Calculated properties

- Lu2SiSe in P4/mmm: PET-OMat-S (machine-learned potential) mean atomic volume 22.9 A^3/atom